Computed values

Calculations on vacancy-mediated tin diffusion in titanium monosilicide (TiSi) (space group Pnma, orthorhombic) (on the Si site, paired with a V_Si, axes b < c < a) with optB86b-vdW on r²SCAN geometries (remark: not checked against measurements; activation energies built on it missed their lab check) yield a diffusion barrier along [100] of 3.40 eV, an upper bound on the 3D migration barrier of 3.60 eV and a peak energy of the highest impurity–vacancy exchange step, measured from the most strongly bound impurity–vacancy pair of 2.73 eV.
With DFT (r2SCAN), we obtain for Cr migration by the vacancy mechanism in RhSi (space group Pnma) (on Rh's site, paired with a vacancy of Rh, axes b < a < c) (remark: not checked against measurements; an upper bound; activation energies built on it missed their lab check) a diffusion barrier along [010] of 3.07 eV, an upper bound on the migration barrier within the (001) plane of 3.24 eV, an upper bound on the 3D migration barrier of 3.43 eV and a peak energy of the highest impurity–vacancy exchange step, measured from the most strongly bound impurity–vacancy pair of 2.30 eV.
With RPBE on r²SCAN geometries, we obtain for interstitial gallium diffusion in tantalum heminitride (Ta2N) (space group P-31m, trigonal) (remark: not checked against measurements) an activation energy for migration within the (001) plane of 1.57 eV, a 3D migration barrier of 2.75 eV, a formation energy of the highest transition state for Ga migration, referenced to bulk Ga of 7.07 eV, an energy of the true interstitial relative to the lowest-energy configuration, in which it occupies a host site of 0.26 eV and an interstitial migration energy Em along a path that never takes a substitutional site of 1.31 eV.
Calculations on vacancy-mediated iron diffusion in AlSc (space group Pm-3m, cubic) (on the Al sublattice, in a pair with one Al vacancy) with optB86b-vdW on r²SCAN geometries (remark: not checked against measurements; the whole cell distorts, so it may depend on the cell's size; an upper bound; activation energies built on it missed their lab check) yield a 3D migration barrier of 2.63 eV and a peak energy of the highest impurity–vacancy exchange step, measured from the most strongly bound impurity–vacancy pair of 2.18 eV.
Calculations on vacancy-mediated bismuth diffusion in niobium disilicide (NbSi2) (space group P6222, hexagonal) (on the Si sublattice, in a pair with one Si vacancy) with optB86b-vdW on r²SCAN geometries (remark: not checked against measurements; activation energies built on it missed their lab check) yield a diffusion barrier along [001] of 1.27 eV, an upper bound on the 3D migration barrier of 1.36 eV and a peak energy of the highest impurity–vacancy exchange step, measured from the most strongly bound impurity–vacancy pair of 0.50 eV.
With DFT (PBEsol), we obtain for germanium-vacancy-assisted migration of germanium-site tungsten in tetragonal germanium(IV) oxide (path: the lowest for long-range travel along one line, charge -2) (remark: not checked against measurements) a migration barrier Em of 4.32 eV, a migration volume ΔVm = ∂Em/∂P of 7.7 Å³, a strain derivative of the migration barrier for biaxial strain in the (001) plane (tensile positive) of -125 meV/% and a strain derivative of the migration barrier for uniaxial stress along [100] (tensile strain positive) of -31 meV/%.
With DFT (r2SCAN), we obtain for interstitial boron diffusion in wurtzite beryllium monoxide (space group P63mc, hexagonal) (path: the lowest for long-range travel, charge +3) (remark: depends on the cell's size; not checked against measurements) a migration barrier Em of 1.81 eV, a migration volume ΔVm = ∂Em/∂P of 7.4 Å³, a strain derivative of the migration barrier for biaxial strain in the (001) plane (tensile positive) of -161 meV/%, a (∂Em/∂ε)_min over orientations, uniaxial stress along [100], tension positive of -99 meV/% and a max. dE_m/dε over orientations (uniaxial stress ∥ [100], tensile ε > 0) of -36 meV/%.
Calculations on diffusion of the interstitial N along the coincidence interface of tetragonal MoSi2(110) with Ta-terminated WC-type TaN(0001) (domain-matched at 4:9 surface unit cells, 0.1° twist, TaN carrying strains of 2.8% and 2.5%) with DFT (PBEsol) (remark: the same calculation in r2SCAN missed its lab check; an idealized interface) yield a migration energy barrier in the [-111] direction of 2.17 eV, an in-plane diffusion barrier normal to [-111] of 2.39 eV, a lowest activation energy for migration along the boundary minus that in the bulk of 1.23 eV and a migration barrier in the easiest direction minus the bulk's, plus the segregation energy of -2.91 eV.
Calculations on vacancy-mediated tantalum diffusion in AlIr (space group Pm-3m, cubic) (on the Ir sublattice, in a pair with one Ir vacancy) with optB86b-vdW on r²SCAN geometries (remark: not checked against measurements; an upper bound; activation energies built on it missed their lab check) yield a 3D migration barrier of 4.43 eV and a peak energy of the highest impurity–vacancy exchange step, measured from the most strongly bound impurity–vacancy pair of 2.87 eV.
With RPBE, we obtain for interstitial-mechanism diffusion of F along the Σ5 (310)/[001] symmetric tilt grain boundary of NiAl (CsCl type) (remark: not checked against measurements) a migration energy barrier in the [001] direction of 0.67 eV.
With hybrid DFT (HSE06), we obtain for interstitial germanium diffusion in c-boron nitride (path: the lowest for long-range travel, charge 0) (remark: not checked against measurements) a migration barrier Em of 6.14 eV, a migration volume ΔVm = ∂Em/∂P of -0.4 Å³, a dE_m/dε for in-plane biaxial strain, (001) plane (ε > 0 in tension, min. over orientations) of -70 meV/%, a strain derivative of the migration barrier for biaxial strain in the (001) plane (tensile positive), maximum over orientations of 64 meV/%, a (∂Em/∂ε)_min over orientations, uniaxial stress along [110], tension positive of -127 meV/% and a max. dE_m/dε over orientations (uniaxial stress ∥ [110], tensile ε > 0) of 122 meV/%.
Calculations on interstitial cadmium diffusion in molybdenum mononitride (MoN) (space group Pnma, orthorhombic) (a > c > b) with PBEsol on r²SCAN geometries (remark: not checked against measurements; the perfect host can distort, which makes this less sure) yield a diffusion barrier along [010] of 2.59 eV, an activation energy for migration within the (001) plane of 2.94 eV, a 3D migration barrier of 2.94 eV, a formation energy of the highest transition state for Cd migration, referenced to bulk Cd of 13.84 eV, an energy of the true interstitial relative to the lowest-energy configuration, in which it occupies a host site of 1.85 eV and an interstitial migration energy Em along a path that never takes a substitutional site of 1.25 eV.
Calculations on interstitial zinc diffusion in TaTiN2 (space group I41/amd, tetragonal) (alloy with ordered site occupancies) with DFT (r2SCAN) (remark: not checked against measurements) yield a diffusion barrier along [100] of 0.84 eV, a 3D migration barrier of 0.92 eV and a formation energy of the highest transition state for Zn migration, referenced to bulk Zn of 9.47 eV.
With RPBE on r²SCAN geometries, we obtain for interstitial zinc diffusion in Ta5N6 (space group P63/mcm, hexagonal) (remark: not checked against measurements; a lower path may be missing; may be a little too low, as the path may rely on the cell's periodic images) an activation energy for migration within the (001) plane of 3.59 eV, an upper bound on the 3D migration barrier of 7.54 eV and a formation energy of the highest transition state for Zn migration, referenced to bulk Zn of 6.38 eV.
Calculations on gallium-vacancy-assisted migration of gallium-site zinc in zincblende gallium monophosphide (path: the lowest for long-range travel, charge -4) with DFT (r2SCAN) (remark: the pair may not be bound; not checked against measurements) yield a migration barrier Em of 2.03 eV.
With DFT (r2SCAN), we obtain for K migration by the vacancy mechanism in RuTi (space group Pm-3m) (on Ru's site, paired with a vacancy of Ru) (remark: not checked against measurements; activation energies built on it missed their lab check) a 3D migration barrier of 4.36 eV and a peak energy of the highest impurity–vacancy exchange step, measured from the most strongly bound impurity–vacancy pair of 4.36 eV.
With DFT (r2SCAN), we obtain for vacancy-mediated beryllium diffusion in wolfram (W) (space group Pm-3n, cubic) (on the W sublattice, in a pair with one W vacancy) (remark: not checked against measurements) an activation energy for migration within the (001) plane of 2.63 eV, an upper bound on the 3D migration barrier of 2.74 eV, a peak energy of the highest impurity–vacancy exchange step, measured from the most strongly bound impurity–vacancy pair of 1.69 eV and a solute–vacancy binding energy (positive = attractive) of 0.05 eV.
With DFT (r2SCAN), we obtain for interstitial F hopping along the (101) twin boundary in C54-type TiSi2 (cell setting with a < b < c) (remark: not checked against measurements) a migration energy barrier in the [010] direction of 1.03 eV and a migration energy barrier in the [-101] direction of 0.87 eV.
Calculations on interstitial iron diffusion in ditantalum carbide (Ta2C) (space group P-3m1, trigonal) with PBEsol on r²SCAN geometries (remark: not checked against measurements) yield an activation energy for migration within the (001) plane of 2.61 eV, an upper bound on the 3D migration barrier of 3.67 eV and a formation energy of the highest transition state for Fe migration, referenced to bulk Fe of 6.65 eV.
Calculations on vacancy-mediated antimony diffusion in titanium (Ti) (space group P63/mmc, hexagonal) (on the Ti sublattice, in a pair with one Ti vacancy) with optB86b-vdW on r²SCAN geometries (remark: not checked against measurements) yield an activation energy for migration within the (001) plane of 0.65 eV, an upper bound on the 3D migration barrier of 0.95 eV, a peak energy of the highest impurity–vacancy exchange step, measured from the most strongly bound impurity–vacancy pair of 0.65 eV and a solute–vacancy binding energy (positive = attractive) of 0.27 eV.
Calculations on vacancy-mediated antimony diffusion in metallic silver (Ag) (space group Fm-3m, cubic) (on the Ag sublattice, in a pair with one Ag vacancy) with RPBE on r²SCAN geometries (remark: not checked against measurements) yield a 3D migration barrier of 0.55 eV, a peak energy of the highest impurity–vacancy exchange step, measured from the most strongly bound impurity–vacancy pair of 0.48 eV and a solute–vacancy binding energy (positive = attractive) of 0.16 eV.
With optB86b-vdW on r²SCAN geometries, we obtain for Pd migration by the interstitial mechanism in Ti2N (space group P42/mnm) (remark: not checked against measurements) a diffusion barrier along [001] of 0.53 eV, a 3D migration barrier of 2.42 eV and a formation energy of the highest transition state for Pd migration, referenced to bulk Pd of 4.08 eV.
Calculations on vacancy-mediated iridium diffusion in zirconium(IV) carbide (ZrC) (space group Fm-3m, cubic) (on the Zr sublattice, in a pair with one Zr vacancy) with optB86b-vdW on r²SCAN geometries (remark: not checked against measurements; a lower path may be missing; activation energies built on it missed their lab check) yield a 3D migration barrier of 5.51 eV and a peak energy of the highest impurity–vacancy exchange step, measured from the most strongly bound impurity–vacancy pair of 5.33 eV.
With RPBE on r²SCAN geometries, we obtain for vacancy-mediated niobium diffusion in trinickel silicide (Ni3Si) (space group Pm-3m, cubic) (on the Ni sublattice, in a pair with one Ni vacancy) (remark: not checked against measurements; an upper bound; activation energies built on it missed their lab check) a 3D migration barrier of 0.88 eV and a peak energy of the highest impurity–vacancy exchange step, measured from the most strongly bound impurity–vacancy pair of 0.30 eV.
With DFT (r2SCAN), we obtain for Hf migration by the vacancy mechanism in NbC (space group Fm-3m) (on Nb's site, paired with a vacancy of Nb) (remark: not checked against measurements; activation energies built on it missed their lab check) a 3D migration barrier of 5.18 eV and a peak energy of the highest impurity–vacancy exchange step, measured from the most strongly bound impurity–vacancy pair of 5.18 eV.
Calculations on diffusion of the pair of substitutional S and a vacancy on Al sites along the coincidence interface of Al3Sc(111) with Ti-terminated TiN(111) (domain-matched at 1:4 surface unit cells, 0° twist, TiN carrying strains of -3.4% and -3.4%) with DFT (r2SCAN) (remark: this method missed its lab check; an idealized interface) yield a migration energy barrier in the [10-1] direction of 1.43 eV, a migration energy barrier in the [-12-1] direction of 1.43 eV, a lowest activation energy for migration along the boundary minus that in the bulk of 0.03 eV and a migration barrier in the easiest direction minus the bulk's, plus the segregation energy of -0.44 eV.
Calculations on diffusion of the interstitial C along the coincidence interface of Al3Sc(111) with Ta-terminated WC-type TaN(0001) (domain-matched at 1:4 surface unit cells, 0° twist, TaN carrying strains of -1.6% and -1.6%) with DFT (r2SCAN) (remark: this method missed its lab check; an idealized interface) yield a migration energy barrier in the [10-1] direction of 1.90 eV, a migration energy barrier in the [-12-1] direction of 1.90 eV, a lowest activation energy for migration along the boundary minus that in the bulk of -0.08 eV and a migration barrier in the easiest direction minus the bulk's, plus the segregation energy of -0.71 eV.
Calculations on In migration by the vacancy mechanism in ZrSi2 (space group Cmcm) (on Si's site, paired with a vacancy of Si, axes c < a < b) with optB86b-vdW on r²SCAN geometries (remark: not checked against measurements; activation energies built on it missed their lab check) yield an activation energy for migration within the (010) plane of 0.95 eV, an upper bound on the 3D migration barrier of 2.29 eV and a peak energy of the highest impurity–vacancy exchange step, measured from the most strongly bound impurity–vacancy pair of 0.46 eV.
With PBEsol on r²SCAN geometries, we obtain for Sb migration by the interstitial mechanism in TaB2 (space group P6/mmm) (remark: not checked against measurements) an activation energy for migration within the (001) plane of 1.95 eV, an upper bound on the 3D migration barrier of 4.45 eV and a formation energy of the highest transition state for Sb migration, referenced to bulk Sb of 16.33 eV.
Calculations on vacancy-mediated bismuth diffusion in zirconium(III) nitride (ZrN) (space group Fm-3m, cubic) (on the Zr sublattice, in a pair with one Zr vacancy) with RPBE on r²SCAN geometries (remark: not checked against measurements; activation energies built on it missed their lab check) yield a 3D migration barrier of 3.95 eV and a peak energy of the highest impurity–vacancy exchange step, measured from the most strongly bound impurity–vacancy pair of 1.92 eV.
Calculations on diffusion of the pair of substitutional Ag and a vacancy on Al sites along the Σ5 (210)[001] symmetric tilt grain boundary in L12 Al3Sc with DFT (PBEsol) (remark: not checked against measurements) yield a migration energy barrier in the [001] direction of 0.68 eV, a migration energy barrier in the [1-20] direction of 1.04 eV, a lowest activation energy for migration along the boundary minus that in the bulk of -0.46 eV and a migration barrier in the easiest direction minus the bulk's, plus the segregation energy of -1.87 eV.
With RPBE on r²SCAN geometries, we obtain for vacancy-mediated lanthanum diffusion in iridium(IV) oxide (IrO2) (space group P42/mnm, tetragonal) (on the Ir sublattice, in a pair with one Ir vacancy) (remark: not checked against measurements; a structure wasn't relaxed in its final electronic state; activation energies built on it missed their lab check) a diffusion barrier along [001] of 4.20 eV, an upper bound on the 3D migration barrier of 4.24 eV and a peak energy of the highest impurity–vacancy exchange step, measured from the most strongly bound impurity–vacancy pair of 2.17 eV.